Simulation summary

## AuSbTe3 (R-3m)
r²SCAN+rVV10 results
formation energy: -0.09 eV/atom

## IrSbTe4 (P-1)
r²SCAN+rVV10 results
formation energy: -0.20 eV/atom

## NbSiO4 (C2)
r2SCAN results
ρ: 4.16 g cm⁻³
E_hull (compound itself excluded from the hull): 39 meV atom⁻¹
cohesive energy E_c: 6.61 eV/atom

## (NO2)Zr6(SO4)5F15 (P1)
r2SCAN results
volume: 17.0 Å³/atom

## Ni3TlPbS2 (R-3m)
r2SCAN results
shear modulus μ: 28 GPa
Young modulus: 74 GPa

## Co2Rh3 (P-3m1)
r2SCAN results
formation energy: 0.04 eV/atom

## Ti5TaB9 (Cmcm)
r2SCAN results
formation energy: -1.03 eV/atom

## BaTcO3 (Pm-3m), double counting: following, bands: r2scan, kelvin: 600
r²SCAN+DMFT at 600 K with no U on the anions results
relative DMFT spectral weight of the magnetic ions at the poorer gap edge (taken as 0 for no gap or a gap set by a wide band): 0.00 %

## Li2HgSnTe4 (Pmn2_1), (010)-oriented surface
r²SCAN+rVV10 results
surface energy γ: 0.24 J m-2

## Ti4Nb3Sn (Im-3m)
r2SCAN results
ρ: 6.87 g cm⁻³
E_hull (compound itself excluded from the hull): 70 meV atom⁻¹
cohesive energy E_c: 5.27 eV/atom
DOS at E_F: 1.08 per eV per atom

## Nb3Si2 (P4/mbm)
r2SCAN results
calculated electronic band gap: 0.00 eV

## LaSbSe (C2/m)
r²SCAN+rVV10 results
energy to release solid Se: 2.27 eV per Se atom

## Ga3P4 (P3)
r²SCAN+rVV10 results
magnetic moment per atom: 0.00 μ_B/atom

## Cu2AsF (P-1)
r²SCAN+rVV10 results
formation energy: -0.72 eV/atom

## CaSc2O4 (Pnma)
r2SCAN results
magnetic moment per atom: 0.00 μ_B/atom

## SrMg2H6 (P4/mmm)
the RPA on a reaction (on r²SCAN's orbitals) results
energy cost of H2 loss within the random-phase approximation (RPA): 0.88 eV per molecule